- isolated system of one neutral silicon atom and one neutral vanadium atom, zero of energy at infinitely separated atoms, lowest electronic state obtained: scalar-relativistic LDA (remark: not checked against measurements) V(r = 0.15 Å) 11066.1 eV, V(r = 0.2 Å) 6324.0 eV, V(r = 0.25 Å) 4011.7 eV, V(r = 0.3 Å) 2726.9 eV, V(r = 0.35 Å) 1854.5 eV, V(r = 0.4 Å) 1294.6 eV
- SiClI3/TiSi2(021) adsorption system (C49 phase, Si outermost layer, axes ordered a < c < b): rev-vdW-DF2 (remark: this method missed its lab check; some starts fell apart, so it may be short-lived) adsorption energy E_ads (negative = bound) -0.60 eV, reaction energy of formation from gaseous HCl, SiH4, HI and H2 -3.36 eV
- dissociative electron capture by gaseous SbClBr to give SbBr + Cl⁻: B2GP-PLYP-D3(BJ)//ωB97X-D3(BJ) (remark: not checked against measurements) thermodynamic energy threshold E_thr at 0 K -0.37 eV
- Ti(CH3)_ads → Ti(CH2)_ads + H_ads on aluminum-terminated Al3Ti(110): rev-vdW-DF2 (remark: this method missed its lab check; the barrier may be too low, as DFT didn't follow the whole path) energy barrier for the surface reaction from the adsorbed initial state 0.76 eV
- amorphous InGaZnO_x (In/Ga/Zn molar ratio 2/1/2), O atom (bonded to 2 In, 1 Ga and 1 Zn at 1.98 to 2.28 Å), quenched structure 4, no defects: HSE06 on r²SCAN geometries (remark: such values missed their lab check; a learned potential made the glass) C_Q(¹⁷O) 3.45 MHz
- amorphous Ta2O5 surface with an OH density of 4.7 nm⁻², reaction O-H* + Mo(cht)(CO)3 → O-Mo(CO)3(cht·H)* (Mo(cht)(CO)3 = tricarbonyl(cycloheptatriene)molybdenum), A = 1.27 nm², P = 10 Pa: transition-state theory on rev-vdW-DF2//r²SCAN+rVV10 (remark: this method missed its lab check on sticking probabilities; one patch of a glass that a learned potential made; the product can fall back, so it assumes a further step that takes 1 s; the saddle may be that of another motion; the slab has a lower form; with estimated vibrations) log10(r_net / s⁻¹) per site at 150 °C, competing reactions neglected -6.4, log10(r_net / s⁻¹) per site at 250 °C, competing reactions neglected -8.0, log10(r_net / s⁻¹) per site at 350 °C, competing reactions neglected -9.2, log10(r_net / s⁻¹) per site at 450 °C, competing reactions neglected -10.0
- amorphous SiO2 with 4.1 OH per nm², etch step (*O)SiF3 + HF(g) → *OH + SiF4(g) (HF breaking the last Si-O back bond, with a neighbouring group of the surface as the proton's relay; once the site has reacted with 2 HF), at a site where one Si atom starts bonded to F at 1.56, F at 1.57, F at 1.57, O at 1.60 Å, 1.45 nm² cell: r²SCAN+rVV10 (remark: this method missed its lab check on barriers; a lower path may exist; one patch of a glass that a learned potential made; one site of one small amorphous model; the surface is metastable, as it has a lower form) activation barrier relative to the adsorbed state 0.77 eV, ETS − E_separated reactants 0.11 eV, Ea,rev (from the adsorbed products) 0.68 eV
- PtSi [No. 62], Co at the Pt position: RPBE (remark: not checked against measurements; the crystal distorts easily, so it may depend on the cell) E_f − E_f,min for Co sites, Pt-rich limit bounded by zero native defect formation energy 0.00 eV, E_f − E_f,min for Co sites, Si-rich limit bounded by zero native defect formation energy 0.00 eV, relative formation energy of Co (most stable site = 0) at chemical potentials midway between the two limits 0.00 eV
- (2×1)-reconstructed Si(100) surface with each dimer capped by one NH2 and one H and all NH2 on the same side of the row, band of the Si-H stretch of SiH bonded to three Si (2 modes per cell) at the reacting site before the step N-H* + MoO2Cl2 → N-MoO2Cl* + HCl, cell covering 1.2 square nanometres: PBEsol (remark: not checked against measurements; rough, from few k-points) sum of the two in-plane components of the infrared intensity per cell 76 km/mol
- elementary step WCl5* + B* → WCl4* + BCl* on W(110): r²SCAN+rVV10//rev-vdW-DF2 (remark: the same calculation in rev-vdW-DF2 missed its lab check; the barrier may be far too high, as the path may not begin at the reactant's lowest pose; only an estimate, as no saddle converged) activation energy relative to the separately adsorbed reactants 0.50 eV
- elementary step RhCl(CO)2* → Rh(CO)2* + Cl* on Cl-covered Rh(111) with 6.0 preadsorbed Cl atoms per nm², 1.01 nm² of surface per periodic cell: r²SCAN+rVV10//rev-vdW-DF2 (remark: the same calculation in rev-vdW-DF2 missed its lab check on clean surfaces' barriers; any barrier to entering the layer is left out; no saddle, and the path may rise further; the slab's lower magnetic state isn't used) Ea,app along the proposed path (gas-phase reactant as reference) -0.22 eV
- initially clean NiO(100) with 0.7 nm⁻² of O replaced, each by 2 Cl, simulation cell with a 1.38 nm² cross-section parallel to the surface: r²SCAN+rVV10 shift of the vacuum level from the unmodified surface, relative to the potential deep in the slab 0.76 eV
- C2H2_ads → CHC_ads + H_ads on aluminum-terminated Al3Ta(110): harmonic transition-state theory on rev-vdW-DF2 (remark: this method missed its lab check on barriers) log10 of the forward rate constant in s⁻¹ at 200 °C 1.8, log10 of the forward rate constant in s⁻¹ at 300 °C 3.8, log10 of the forward rate constant in s⁻¹ at 400 °C 5.3, log10 of the backward rate constant in site⁻¹ s⁻¹ at 300 °C and unit coverages 7.8, log10 γ at 300 °C, γ = reaction probability per gas-surface collision 0.0
- gas-phase reaction MoCl3 → MoCl2 + Cl: a collision-limit estimate on PBE0-D3(BJ) (remark: not checked against measurements) upper-limit estimate of log10(k∞ / s⁻¹) at T = 200 °C -25.5, upper-limit estimate of log10(k∞ / s⁻¹) at T = 300 °C -18.1, upper-limit estimate of log10(k∞ / s⁻¹) at T = 400 °C -12.9
- La3MgBi5 [P63/mcm], r2SCAN structure: r²SCAN with spin–orbit coupling (remark: without dispersion, so weakly bound layers or chains may lie too far apart) areal ballistic conductance for transport normal to the (0001) plane 0.170 ×10¹⁵ S/m², areal ballistic conductance for transport normal to the (10-10) plane 0.110 ×10¹⁵ S/m², areal ballistic conductance for transport normal to the (11-20) plane 0.110 ×10¹⁵ S/m², areal ballistic conductance for transport normal to the (10-11) plane 0.159 ×10¹⁵ S/m²
- InGaZnO4 [No. 10], Hf at the In position paired with a vacancy on the Zn sublattice, Ga and Zn ordered in rows, charge 0, spin 1/2, on the In site with 6 O at a mean 2.19 Å, about C1 symmetry, nucleus: Ga with 5 O at 1.87 to 2.18 Å, 1.89 Å from the atom with the most spin: r²SCAN on HSE06 geometries (remark: this charge is never the stable one) e²qQ/h for ⁶⁹Ga -9.22 MHz, local spin population from Voronoi analysis -0.010 electrons
- adsorbate-free Ru(0001), C atom (bonded to H, 2 C and Ru; one of 5 alike) of intact adsorbed RuCpEt(CO)2, surface coverage 0.99 nm⁻²: r²SCAN ΔSCF on r²SCAN+rVV10 geometries (remark: not checked against measurements; at best metastable, as a reacted form is lower) core-level C 1s binding-energy shift (relative to C bonded to H, 2 C and Ru in gaseous RuCpEt(CO)2, after adding the adsorbate-free surface's work function) -1.19 eV, initial-state part of the C 1s shift (relative to C bonded to H, 2 C and Ru in gaseous RuCpEt(CO)2, after adding the adsorbate-free surface's work function) 1.08 eV, final-state (screening) part of the C 1s shift (relative to C bonded to H, 2 C and Ru in gaseous RuCpEt(CO)2, after adding the adsorbate-free surface's work function) -2.27 eV
- an adlayer of atomic F on Si-terminated CoSi2(111), 1.12 nm² cell: optB88-vdW//rev-vdW-DF2 (remark: not checked against measurements) average formation energy per adsorbate with respect to F2 gas, 0.9 adsorbates/nm² -3.85 eV
- Ta(110) covered with two pseudomorphic monolayers of Mo: PBEsol (remark: the added element's arrangement is assumed) E_vac − EF 4.5 eV
- amorphous InGaZnO_x (In/Ga/Zn molar ratio 2/3/1), O atom (bonded to 2 In and 1 Ga; 3.62 Å from the defect) at an O vacancy (charge +2; the missing O was bonded to 1 In, 1 Ga and 1 Zn; nearest metals In at 2.8 Å, Zn at 2.9 Å, Ga at 3.1 Å, In at 3.3 Å and Ga at 3.5 Å): r²SCAN (remark: not checked against measurements; a learned potential made the glass; includes a lasting rearrangement of the glass; without the cell's charged background, about 0.2 eV higher per unit of positive charge; with the core hole its sign may differ) initial-state O 1s core-level binding energy shift relative to the O average in the defect-free film 0.24 eV, initial-state contribution to the O 1s binding energy shift, referenced to the same atom with no defect present 0.39 eV
- amorphous InGaZnO_x (In/Ga/Zn molar ratio 5/1/3), In atom (with a share of the trapped electrons; neighbours O at 2.17, 2.21, 2.30, 2.34 and 2.39 Å; nearest metal Zn at 3.11 Å; 2.78 Å from the defect) at interstitial H (charge -1; as a hydroxyl; nearest metals Zn at 2.4 Å, In at 2.6 Å, In at 2.7 Å, In at 2.7 Å and In at 2.8 Å): LAK on r²SCAN geometries (remark: such values missed their lab check, which had only other elements; a learned potential made the glass; it may ionize in a larger cell; metals trap two of the electrons, and in HSE06 such forms are almost never as stable as charge +1) ¹¹⁵In NMR quadrupolar coupling parameter C_Q -208 MHz, EFG asymmetry parameter η 0.40
- Al7BN8 [No. 8], Zr at the B position, alloy with ordered site occupancies: DD-RSH-CAM nearest-neighbour Zr–N distance, charge state +1 2.05 Å, magnitude of the Zr displacement from its lattice site for defect charge +1 0.18 Å, nearest-neighbour Zr–N distance, charge state 0 2.09 Å, magnitude of the Zr displacement from its lattice site for defect charge 0 0.33 Å, nearest-neighbour Zr–N distance, charge state -1 2.05 Å, magnitude of the Zr displacement from its lattice site for defect charge -1 0.20 Å
- aminated monoclinic HfO2(001), with 3.8 bridging NH2 and 3.8 bridging OH per nm², after replacing 3.8 NH2 per nm² by Br, 1.05 nm² cell: r²SCAN+rVV10 (remark: the starting surface has a lower form) back bonds broken per computational cell 0.0
- Al2O3 on In3GaZn2O8 (both amorphous), O atom (bonded to 2 Al at 1.75 to 1.91 Å and 1 In at 2.21 Å; 2.5 Å from the defect's centre; 0.9 Å into the amorphous Al2O3 from the interface) at an O vacancy (charge 0; 0.1 Å into the amorphous In3GaZn2O8 from the interface) in a stack: r²SCAN ΔSCF on HSE06 geometries (remark: atoms' shifts narrowly missed their lab check; one small model of the interface; not converged with the cell's size; includes this model's interface dipole) O 1s core-electron binding energy shift (ΔCEBE), zeroed at the interior average of the amorphous In3GaZn2O8 film without the defect 0.45 eV
- amorphous Al2O3 surface with an OH density of 7.2 nm⁻², reaction [C2H5O]* + Hf(NMe2)4 → NMe2* + [C2H5O]Hf(NMe2)3 (Hf(NMe2)4 = tetrakis(dimethylamido)hafnium) at a full inhibitor layer of ethanol (bound by EtOH + OH* → C2H5O* + H2O; 5.4 per nm²), less one molecule per cell,, A = 1.11 nm², P = 10 Pa: transition-state theory on optB88-vdW//r²SCAN+rVV10 (remark: not checked against measurements; from a constrained structure, not a true saddle; one patch of a glass that a learned potential made; the separated products may be too high; the slab has a lower form; with estimated vibrations) log10(r_net / s⁻¹) per site at 150 °C, competing reactions neglected -7.3, log10(r_net / s⁻¹) per site at 250 °C, competing reactions neglected -7.0, log10(r_net / s⁻¹) per site at 350 °C, competing reactions neglected -6.7
- tetragonal (P42/nmc) Hf0.5Zr0.5O2 with Ca on 6.25% of the cation sites and W on 6.25% of the cation sites, stress-free, one quasi-random Hf14Zr14Ca2W2O64 cell: r²SCAN (remark: not checked against measurements; the tetragonal cell is distorted, and is tetragonal only on average) average high-frequency dielectric constant ε∞ 4.87
- pristine Cu2O(111), ordered monolayer of the sulfonic acid C10H5F17O3S (R-SO3H → RSO3* + H*, R = 1H,1H,2H,2H-perfluorodecyl, H* on a surface anion), 3.23 molecules/nm², 1 per cell: rev-vdW-DF2 (remark: this kind of calculation missed its lab check; such tilts were far too large; a non-stoichiometric surface may be more stable; includes a rearrangement of the surface) tail-group tilt (from surface normal) 39 °
- bixbyite In2O3 [Ia-3], interstitial Ru: r²SCAN with HSE06 band edges (remark: a lower state may be missing; a further charge may be stable; the carriers may be the host's own; a charge may not be stable) q_max (stable charge states) 5 e
- freestanding (001)-oriented tetragonal Hf0.5Zr0.5O2 (P42/nmc) thin film with a thickness of 4 cation layers, cations ordered in alternating Hf and Zr planes, 2 H2O added to each face of the 26 Å² surface cell, Miller indices for a 3.6 × 3.6 × 5.2 Å cell: r²SCAN on r²SCAN+rVV10 geometries (remark: not checked against measurements; it may have no barrier to the lower form; sensitive to the arrangement of H; only metastable) abs(E_vac(top face) − E_vac(bottom face)) 0.57 eV
- cyclo[CCH2CH2CHCCHCH2CH]_ad + O_ad → cyclo[CCCH2CH2CCHCH2CH]_ad + OH_ad on the (111) surface of Ir: harmonic transition-state theory on r²SCAN+rVV10//rev-vdW-DF2 (remark: the same calculation in rev-vdW-DF2 missed its lab check on barriers) log10 of the forward rate constant in site⁻¹ s⁻¹ at 200 °C and unit coverages 0.2, log10 of the forward rate constant in site⁻¹ s⁻¹ at 300 °C and unit coverages 2.5, log10 of the forward rate constant in site⁻¹ s⁻¹ at 400 °C and unit coverages 4.1, log10 of the backward rate constant in site⁻¹ s⁻¹ at 300 °C and unit coverages 1.1
- amorphous Si3N4 surface with 4.3 NH2 nm⁻² and 4.3 NH nm⁻², reaction C2F3O2* + H2 → CF3COOH + H* at a full inhibitor layer of CF3COOH (bound by CF3COOH + NH2* → C2O2F3* + NH3; 3.4 per nm²), A = 1.16 nm², P = 10 Pa: transition-state theory on r²SCAN+rVV10 (remark: this method missed its lab check on layers' densities and losses; its edge-sharing tetrahedra may be unusually reactive; one patch of a glass that a learned potential made; the slab has a lower form) Arrhenius activation energy at 250 °C, relative to the adsorbed state 1.98 eV, log10 of the frequency factor for reaction of the adsorbed molecule in s⁻¹ at 250 °C 10.0, common logarithm of the forward reaction rate coefficient (per second, from the adsorbed state) at 250 °C -9.1, log10 of the reverse rate constant in s⁻¹ at 250 °C -2.4, Arrhenius activation energy for product desorption into the gas phase at 250 °C 0.80 eV, lg(A/s⁻¹), desorption of the gaseous product, T = 250 °C 17.1
- 4H-SiC, Cr at the Si position, 4H polytype, charge +1, spin 1/2, on the hexagonal site of Si, about C1 symmetry, nucleus: Si with 4 C at 1.87 to 1.91 Å, 3.1 Å from the atom with the most spin, the lower in isotropic coupling's size of 2 such: HSE06 (remark: the isotropic part lacks core polarization) isotropic hyperfine constant a(²⁹Si) -12.9 MHz, anisotropic ²⁹Si hyperfine constant b (A∥ = a + 2b) -1.15 MHz